Calculations on perovskite SrTiO3 with 1 Sr replaced by Ba in a supercell of 4 formula units ((001) film at -2% biaxial strain, space group Cmm2) with r2SCAN+rVV10 (remark: not checked against measurements; for one orientation of the dopants; its symmetry isn't settled) yield an effective coordination number of Sr of 11.7, a maximum deviation of strontium from its ideal crystallographic position of 0.14 angstrom, an avg. bond distance for Ti of 1.927 angstrom, a minimum bond length around Ti of 1.839 angstrom, an effective coordination number of Ti of 5.6 and a maximum deviation of titanium from its ideal crystallographic position of 0.18 angstrom.
With r2SCAN+rVV10, we obtain for polar o-ZrO2 with 3.12% of the cations replaced by Sr and 1.56% of the O sites left vacant as compensation ((111) film, +2% epitaxial strain, one Zr31SrO63 SQS supercell) an effective coordination number of Sr of 6.3, a mean bond length of strontium atoms of 2.457 angstrom, an effective coordination number of Zr of 6.5, a mean bond length of zirconium atoms of 2.150 angstrom, an effective coordination number of O of 3.3 and a mean bond length of oxygen atoms of 2.152 angstrom.
With r2SCAN+rVV10, we obtain for tetragonal (P42/nmc) HfO2 with Sr on 6.25% of the cation sites and compensating vacancies on 3.12% of the O sites (clamped to the polar phase's (001) plane at 0% biaxial strain, in its own lowest orientation, one quasi-random Hf30Sr2O62 cell) (remark: the tetragonal cell is distorted, and is tetragonal only on average) an effective coordination number of Sr of 7.3, a mean bond length of strontium atoms of 2.497 angstrom, an effective coordination number of Hf of 6.5, a mean bond length of hafnium atoms of 2.129 angstrom, an effective coordination number of O of 3.3 and a mean bond length of oxygen atoms of 2.136 angstrom.
Calculations on antipolar orthorhombic (Pbca) HfO2 doped with 3.12 cat.% Sr, charge-compensated by oxygen vacancies on 1.56% of the O sites (polar-phase (001) in-plane lattice, ε_∥ = -2%, this phase in its lowest-energy epitaxial orientation, single quasirandom Hf31SrO63 supercell) with r2SCAN+rVV10 yield an effective coordination number of Sr of 6.3, a mean bond length of strontium atoms of 2.459 angstrom, an effective coordination number of Hf of 6.7, a mean bond length of hafnium atoms of 2.128 angstrom, an effective coordination number of O of 3.4 and a mean bond length of oxygen atoms of 2.128 angstrom.
Calculations on the non-polar Pbcn phase of HfO2 with 3.12% of the cations replaced by Sr and 1.56% of the O sites vacant for charge compensation (unstressed, disorder represented by a single Hf31SrO63 quasirandom cell) with r2SCAN+rVV10 yield an effective coordination number of Sr of 5.7, a mean bond length of strontium atoms of 2.438 angstrom, an effective coordination number of Hf of 5.7, a mean bond length of hafnium atoms of 2.078 angstrom, an effective coordination number of O of 2.9 and a mean bond length of oxygen atoms of 2.080 angstrom.
Calculations on polar o-Hf0.5Zr0.5O2 with 6.25% of the cations replaced by Sr and 3.12% of the O sites left vacant as compensation ((111) film, -2% epitaxial strain, one Hf15Zr15Sr2O62 SQS supercell) with r2SCAN+rVV10 yield an effective coordination number of Sr of 6.5, a mean bond length of strontium atoms of 2.449 angstrom, an effective coordination number of Hf of 6.6, a mean bond length of hafnium atoms of 2.113 angstrom, an effective coordination number of Zr of 6.4 and a mean bond length of zirconium atoms of 2.124 angstrom.
Calculations on Ruddlesden-Popper Sr2TiO4 with 2 La for Sr and 2 Al for Ti in 4 formula units (lowest arrangement found, stress-free, space group Pmma) with r2SCAN+rVV10 (remark: not checked against measurements) yield an effective coordination number of Sr of 8.8, a maximum deviation of strontium from its ideal crystallographic position of 0.07 angstrom, an avg. bond distance for Al of 1.879 angstrom, a minimum bond length around Al of 1.868 angstrom, an effective coordination number of Al of 5.2 and a maximum deviation of aluminum from its ideal crystallographic position of 0.12 angstrom.
With r2SCAN+rVV10, we obtain for perovskite SrZrO3 with 2 Sr replaced by Ba in a supercell of 8 formula units (one special quasirandom structure, stress-free, space group P21/m) (remark: not checked against measurements) an effective coordination number of Sr of 8.4, a maximum deviation of strontium from its ideal crystallographic position of 0.16 angstrom, an avg. bond distance for Zr of 2.097 angstrom, a minimum bond length around Zr of 2.079 angstrom, an effective coordination number of Zr of 6 and a maximum deviation of zirconium from its ideal crystallographic position of 0.04 angstrom.
With r2SCAN+rVV10, we obtain for anatase TiO2 with 2 Sr for Ti and 2 O vacancies in 8 formula units (lowest arrangement found, stress-free, space group P-1) (remark: not checked against measurements; the anatase cell is probably only metastable; the anatase cell is partly reconstructed) an effective coordination number of Sr of 5.9, a maximum deviation of strontium from its ideal crystallographic position of 0.74 angstrom and a maximum deviation of oxygen from its ideal crystallographic position of 1.41 angstrom.
With r2SCAN+rVV10, we obtain for O-deficient, Sr-doped monoclinic Hf0.5Zr0.5O2 (P21/c), 3.12% of cation sites holding Sr and 1.56% of O sites empty for charge neutrality (polar-phase (111) in-plane lattice, ε_∥ = +3%, this phase in its lowest-energy epitaxial orientation, single quasirandom Zr16Hf15SrO63 supercell) an effective coordination number of Sr of 5.8, a mean bond length of strontium atoms of 2.419 angstrom, an effective coordination number of Hf of 6.6, a mean bond length of hafnium atoms of 2.127 angstrom, an effective coordination number of Zr of 6.6 and a mean bond length of zirconium atoms of 2.141 angstrom.
With r2SCAN+rVV10, we obtain for oxygen-deficient Sr-doped rutile TiO2 (1 Ti-site Sr and 1 O vacancy in 16 f.u.) (most stable ordering identified (Cm), optimized at zero stress) (remark: not checked against measurements; the rutile cell is partly reconstructed; the rutile cell can't hold a distortion that may lower it) an effective coordination number of Sr of 5.1, a maximum deviation of strontium from its ideal crystallographic position of 0.90 angstrom and a maximum deviation of oxygen from its ideal crystallographic position of 0.23 angstrom.
Calculations on tetragonal (P42/nmc) Hf0.5Zr0.5O2 with Sr on 3.12% of the cation sites and compensating vacancies on 1.56% of the O sites (stress-free, one quasi-random Zr16Hf15SrO63 cell) with r2SCAN+rVV10 (remark: the tetragonal cell is distorted, and is tetragonal only on average) yield an effective coordination number of Sr of 7.0, a mean bond length of strontium atoms of 2.476 angstrom, an effective coordination number of Hf of 6.5, a mean bond length of hafnium atoms of 2.126 angstrom, an effective coordination number of Zr of 6.6 and a mean bond length of zirconium atoms of 2.148 angstrom.
With r2SCAN+rVV10, we obtain for O-deficient, Sr-doped monoclinic Hf0.75Zr0.25O2 (P21/c), 6.25% of cation sites holding Sr and 3.12% of O sites empty for charge neutrality (unstressed, disorder represented by a single Hf23Zr7Sr2O62 quasirandom cell) an effective coordination number of Sr of 5.6, a mean bond length of strontium atoms of 2.409 angstrom, an effective coordination number of Hf of 6.6, a mean bond length of hafnium atoms of 2.124 angstrom, an effective coordination number of Zr of 6.3 and a mean bond length of zirconium atoms of 2.127 angstrom.
With r2SCAN+rVV10, we obtain for polar o-ZrO2 with 6.25% of the cations replaced by Sr and 3.12% of the O sites left vacant as compensation ((111) film, 0% epitaxial strain, one Zr30Sr2O62 SQS supercell) an effective coordination number of Sr of 6.2, a mean bond length of strontium atoms of 2.456 angstrom, an effective coordination number of Zr of 6.5, a mean bond length of zirconium atoms of 2.139 angstrom, an effective coordination number of O of 3.3 and a mean bond length of oxygen atoms of 2.142 angstrom.
With r2SCAN+rVV10, we obtain for tetragonal (P42/nmc) HfO2 with Sr on 9.38% of the cation sites and compensating vacancies on 4.69% of the O sites (stress-free, one quasi-random Hf29Sr3O61 cell) (remark: the tetragonal cell is distorted, and is tetragonal only on average) an effective coordination number of Sr of 6.9, a mean bond length of strontium atoms of 2.450 angstrom, an effective coordination number of Hf of 6.6, a mean bond length of hafnium atoms of 2.133 angstrom, an effective coordination number of O of 3.4 and a mean bond length of oxygen atoms of 2.146 angstrom.
Calculations on perovskite SrHfO3 with 2 Sr replaced by Ba in a supercell of 8 formula units (one special quasirandom structure, stress-free, space group P21/m) with r2SCAN+rVV10 (remark: not checked against measurements) yield an effective coordination number of Sr of 9, a maximum deviation of strontium from its ideal crystallographic position of 0.13 angstrom, an avg. bond distance for Hf of 2.078 angstrom, a minimum bond length around Hf of 2.061 angstrom, an effective coordination number of Hf of 6 and a maximum deviation of hafnium from its ideal crystallographic position of 0.03 angstrom.